Calculated properties

Within PET-MAD-S 1.6 (machine-learned potential), Tl substituting for Sn in La$_{5}$Sn$_{2}$O$_{12}$ (space group C2/m) (1 of 4 replaced) is found to have an energy of substitution of 5.5 eV.

Within MACE-MPA-0 (machine-learned potential), Cu substituting for Mn in Ag$_{2}$MnI$_{4}$ (space group P$\bar{4}$2m) (1 of 4 replaced) (remark: doubtful: it includes the strain energy of another functional's geometry) is found to have an energy of substitution of 1.0 eV.

Within MACE-MPA-0 (machine-learned potential), Nb substituting for Cu (site 2 of 2) in Cu2ZnGeTe4 (space group I-4) (1 in 8) is found to have an energy of substitution of 1.0 eV.

Within DFT-HSE06, Na substituting for Nb (12-fold site) in Nb$_{5}$Te$_{4}$ (space group I4/m) (1 of 15 replaced) is found to have an energy of substitution of 2.4 eV.

Within r2SCAN+rVV10, Ta substituting for Co in Heusler TiCo2Al (space group Fm-3m) (1 in 16) (remark: doubtful) is found to have an energy of substitution of 2.7 eV.

Cu substituting for Zn in Rb4CdZnSn2 (space group C2/m) (1 in 4) was studied in SevenNet-l3i5+D3(BJ) (machine-learned potential), where its energy of substitution equals 0.8 eV.

As substituting for Ge in Hf$_{3}$Ta$_{2}$Ge$_{3}$ (space group P6$_{3}$/mcm) (1 of 12 replaced) was studied in DFT-HSE06 (remark: doubtful: it includes the strain energy of another functional's geometry), where its energy of substitution equals -0.1 eV.

Within r2SCAN+rVV10, Bi substituting for In in In2Si2O7 (space group C2/m) (1 in 6) is found to have an energy of substitution of 1.4 eV.

Ru substituting for Fe (site 3 of 5) in Fe$_{5}$Co$_{3}$Pt$_{8}$ (space group Pm) (1 of 10 replaced) was studied in DFT-PBEsol, where its energy of substitution equals 0.7 eV.

Hf substituting for La in LaAg$_{2}$Al$_{3}$ (space group P6/mmm) (1 of 9 replaced) was studied in r2SCAN+SOC (remark: doubtful: it includes the strain energy of another functional's geometry), where its energy of substitution equals 2.4 eV.

Within r2SCAN+rVV10, Pb substituting for Ga (site 3 of 5) in ordered GaP$_{0.8}$Sb$_{0.2}$ (space group Cm) (1 of 15 replaced) is found to have an energy of substitution of 2.3 eV.

Within DFT (LDA), Na substituting for La in anti-ThCr2Si2-type La$_{2}$BiO$_{2}$ (1 of 10 replaced) is found to have an energy of substitution of 4.2 eV.

Within SCAN+rVV10, Ti substituting for Ta in TaMn$_{2}$Ga (space group Fm$\bar{3}$m) (1 of 8 replaced) (remark: doubtful: it includes the strain energy of another functional's geometry) is found to have an energy of substitution of -0.6 eV.

Within DFT-PBEsol, Ti substituting for Y in Y$_{2}$Rh$_{3}$PdGa$_{4}$ (space group C222) (1 of 6 replaced) is found to have an energy of substitution of 2.3 eV.

Pb substituting for Al in ScInAl$_{2}$N$_{4}$ (space group C2/m) (1 of 8 replaced) was studied in SCAN+rVV10 (remark: doubtful: it includes the strain energy of another functional's geometry), where its energy of substitution equals 7.5 eV.

Ir substituting for W in scheelite-type barium tungstate (1 of 4 replaced) was studied in DFT-HSE06 (remark: doubtful: it includes the strain energy of another functional's geometry), where its energy of substitution equals 8.7 eV.

Within SevenNet-0 (machine-learned potential), Te substituting for S (next to 1 Ag, 2 Cr and 1 Ti) in AgCrTiS$_{4}$ (space group I2$_{1}$2$_{1}$2$_{1}$) (1 of 16 replaced) (remark: doubtful) is found to have an energy of substitution of 0.9 eV.

Within DFT-PBEsol, Te substituting for P (next to 4 In) in ordered In$_{0.5}$Ga$_{0.5}$P (space group P$\bar{4}$m2) (1 of 12 replaced) is found to have an energy of substitution of 1.1 eV.

Ir substituting for Co in cobalt(III) phosphate (space group Pnma) (1 of 8 replaced) was studied in DFT-PBEsol (remark: not the ground state), where its energy of substitution equals 0.6 eV.

Lu substituting for Gd in gadolinium vanadate (space group I4$_{1}$/amd) (1 of 6 replaced) was studied in DFT-r2SCAN, where its energy of substitution equals 0.1 eV.

Within PET-MAD-S 1.6 (machine-learned potential), Sc substituting for Sr (13-fold site) in ordered Ba$_{2.5}$Sr$_{2.5}$Mg (space group C2/m) (1 of 15 replaced) is found to have an energy of substitution of 1.3 eV.

Within PET-OMat-S (machine-learned potential), Al substituting for Hg (site 3 of 4) in ordered Mg$_{0.2}$Hg$_{0.8}$Te (space group Cm) (1 of 12 replaced) is found to have an energy of substitution of -0.5 eV.

Within r2SCAN+SOC, Ti substituting for Ta in TaW$_{7}$ (space group P$\bar{4}$m2) (1 of 4 replaced) (remark: doubtful: it includes the strain energy of another functional's geometry) is found to have an energy of substitution of 0.1 eV.

Ga substituting for Nb in 2H-niobium diselenide (1 of 8 replaced) was studied in DFT-r2SCAN (remark: doubtful: it includes the strain energy of another functional's geometry), where its energy of substitution equals 2.4 eV.